| compound | symmetry | system | method | remark | result |
|---|---|---|---|---|---|
| Dy₂ZnS₄ | Pnma, No. 62 | S on the Zn site (SZn) | r2SCAN with HSE06 band edges | - | unpaired electrons (charge +2) 0.00; unpaired electrons (charge +1) 1; unpaired electrons (charge 0) 0.00; unpaired electrons (charge -1) 1; unpaired electrons (charge -2) 0.00 |
| parawollastonite (CaSiO3) | P21/c | interstitial Ca | r2SCAN with HSE06 band edges | further charges may be stable | zero phonon line (hole capture at charge +1) 5.77 eV; relaxation energy (hole capture at charge +1) 1.30 eV; mean phonon energy (hole capture at charge +1) 62 meV; lower bound on the Huang Rhys factor (hole capture at charge +1) 21.1; classical barrier to nonradiative capture (hole capture at charge +1) 3.84 eV; emission peak if radiative (hole capture at charge +1) 4.47 eV |
| (001)-oriented La₁₁Y₅O₂₄ surface | C2, No. 5 | LaO₂-terminated, with LaYO₂, LaO₂, LaO₂, Y₂O₂, LaO₂, LaO₂ and La₂O beneath and, on the other side, LaO₂-terminated, with Y₂O₂, LaO₂ and LaO₂ beneath | r²SCAN | - | mean surface energy 0.98 J/m²; filled surface states above valence top 0.16 eV; empty surface states below conduction bottom 0.27 eV; mean tensile surface stress averaged over directions 0.1 N/m |
| CuSbS₃ | R3̄, No. 148 | - | r2SCAN+rVV10 | - | exfoliation energy 20.8 meV/Å²; exfoliation energy 71 meV/atom; layer ionisation energy 5.93 eV; layer electron affinity 5.31 eV |
| SrV₃O₇ | Pmmn, No. 59 | neutral O monovacancy (v_O), Wyck. 2b, frac. coords. 0.25 0.75 0.11, O-rich environment | r2SCAN+U | - | defect formation energy 4.7 eV |
| Al₂GeSe | I4̄2d, No. 122 | self-trapped electron polaron | r²SCAN | no self-trapped carrier was found | trapping energy 0.00 eV |
| (112)-oriented scheelite-type LiBiF₄ surface | - | F-terminated, with 2 F beneath | r²SCAN | - | surface energy 0.5 J/m² |
| (0001)-oriented LaInTeO₆ surface | P312, No. 149 | terminated by a half-occupied layer of La, with 3 O beneath | r²SCAN | - | outer atoms move out from slab middle (La) -0.62 Å |
| V2Te2O9 | P21/c | N on O's site, site 4e at 0.19 0.64 0.95 | r2SCAN with HSE06 band edges | - | unpaired electrons (charge +3) 0.00; unpaired electrons (charge +2) 1; unpaired electrons (charge +1) 0.00; unpaired electrons (charge -1) 0.00 |
| Sr6ScRu2O12 | C2/m | (100) surface, ending in half a plane of O over O | r²SCAN | - | outer atoms move out from slab middle (O) -0.31 Å |
| SmRh3C | Pm-3m | (111) surface, ending in half a plane of C over SmRh3 | r²SCAN | - | surface energy 1.7 J/m² |
| (010)-oriented Y₅Fe₂Te₂ surface | Cmcm, No. 63 | terminated by 2 Y, with Fe beneath | r2SCAN+rVV10 | - | work function 2.8 eV |
| (100)-oriented CsCl-type ruthenium monosilicide surface | - | terminated by a half-occupied layer of Si, with Ru beneath | r²SCAN | - | work function 4.7 eV |
| (102)-oriented ScAsS surface | Pnma, No. 62 | As-terminated, with S beneath, from the bulk band edges | HSE | - | ionization potential 6.0 eV |
| Ca2SiS4 | Pnma | interstitial S, in the growth that favours it most | r2SCAN with HSE06 band edges | - | formation energy with Fermi level at valence band top (charge +2) -0.44 eV; formation energy with Fermi level at valence band top (charge +1) 0.13 eV; formation energy with Fermi level at valence band top (charge 0) 0.95 eV; formation energy with Fermi level at valence band top (charge -1) 3.86 eV; formation energy with Fermi level at valence band top (charge -2) 6.16 eV |
| Ba3Zn6Si4TeO20 | C2/m | (110) surface, ending in O (out of ZnO) over Te, O, ZnO and O, from the bulk band edges | HSE | - | ionization potential 6.7 eV |
| strontium tin oxide (SrSnO₃) | Imma, No. 74 | (011)-oriented surface, terminated by a half-occupied layer of O, with Sr beneath and, on the other side, terminated by a half-occupied layer of O, with Sn beneath | r²SCAN | - | mean surface energy 1.74 J/m²; filled surface states above valence top 0.28 eV; empty surface states below conduction bottom 0.12 eV; mean tensile surface stress averaged over directions 0.1 N/m |
| (112̄6)-oriented Ca₃Pd₂ surface | R3̄, No. 148 | terminated by Ca (out of Ca₃Pd), with Ca₂Pd (out of Ca₃Pd) and Ca₃Pd₄ beneath | r²SCAN | - | tensile surface stress averaged over directions 0.6 N/m |
| (101̄)-oriented CuSnF₆ surface | P1̄, No. 2 | terminated by a half-occupied layer of F, with 2 F and CuSn beneath, from the bulk band edges | HSE | - | ionization potential 10.0 eV |
| PtP₂S₆ | C2, No. 5 | F replacing S (FS), crystallographic site 4c, frac. coords. [0.24, -0.0, 0.76] | r2SCAN+rVV10 with HSE06 band edges | - | transition level above valence band (+1/0) 0.67 eV; transition level below conduction band (+1/0) 1.24 eV; transition level above valence band (0/-1) 1.70 eV; transition level below conduction band (0/-1) 0.21 eV |
| Y₀.₂₄₆Ho₀.₇₅₄N | Fm3̄m, No. 225 | randomly mixed alloy | r²SCAN | - | mixing energy 0.8 meV/atom; interaction parameter 0.009 eV per shared site; density 9.26 g/cm³; volume above Vegard's law 0.0 % |
| 2H-MoS2 | P63/mmc | interstitial H | HSE | The perfect crystal gains by a distortion that a defect or a carrier set off in another calculation, so it is probably unstable at 0 K, and these numbers are for the undistorted form | transition level above valence band (+1/0) 0.95 eV; transition level below conduction band (+1/0) 0.40 eV; transition level above valence band (0/-1) 1.32 eV; transition level below conduction band (0/-1) 0.03 eV |
| (001)-oriented CeRu₂B₂ surface | Fddd, No. 70 | Ru-terminated, with CeB₂ beneath | r²SCAN | - | outer atoms move out from slab middle (Ru) -0.39 Å |
| nickel(II) niobate (NiNb₂O₆) | P4₂/mnm, No. 136 | (110)-oriented surface, terminated by 2 O, with O beneath, from the bulk band edges | HSE | - | electron affinity 4.8 eV |
| Zn2SeS | P-4m2 | interstitial H | r2SCAN with HSE06 band edges | - | transition level above valence band (+1/-1) 1.80 eV; transition level below conduction band (+1/-1) 0.96 eV |
| α-aluminum(III) oxide | - | C replacing Al next to Zn replacing Al (CAl–ZnAl) | HSE | C_Al–Zn_Al(-6) has rearranged away from the named sites; the host may rearrange around C_Al–Zn_Al(-6); C_Al–Zn_Al(-6) may not be converged; shallow levels aren't counted | lowest stable charge -6 e |
| LuTa3O9 | P21/m | (10-2) surface, ending in 2 O over 2 O and O | r²SCAN | - | outer atoms move out from slab middle (O) -0.07 Å |
| (101)-oriented GaIrO₄ surface | I4₁md, No. 109 | Ga-terminated, with O beneath and, on the other side, O-terminated, with IrO₂, O and Ir beneath | r²SCAN | - | mean surface energy 1.72 J/m²; mean tensile surface stress averaged over directions -0.8 N/m |
| Bi₂TeO₆ | P2₁/c, No. 14 | Sb replacing Te (SbTe) | r2SCAN with HSE06 band edges | - | unpaired electrons (charge +1) 0.00; unpaired electrons (charge 0) 1; unpaired electrons (charge -1) 0.00 |
| hexagonal perovskite Ba₅Ta₄O₁₅ | - | native O interstitial (Oᵢ) | DD-RSH-CAM | further charges may be stable | transition level above valence band (+4/+3) 0.45 eV; transition level below conduction band (+4/+3) 5.19 eV; transition level above valence band (+3/+2) 1.13 eV; transition level below conduction band (+3/+2) 4.50 eV; transition level above valence band (+2/0) 1.87 eV; transition level below conduction band (+2/0) 3.76 eV |
| V6GaSi | Pm-3 | (110) surface, ending in half a plane of V over 2 V and GaSi | r²SCAN | - | surface energy 2.5 J/m² |
| brookite titanium(IV) oxide | Pbca, No. 61 | Cl replacing O (ClO), 8c site (0.18, 0.51, 0.35), most favorable growth conditions for this defect | r2SCAN with HSE06 band edges | further charges may be stable | formation energy with Fermi level at valence band top (charge +1) -1.58 eV |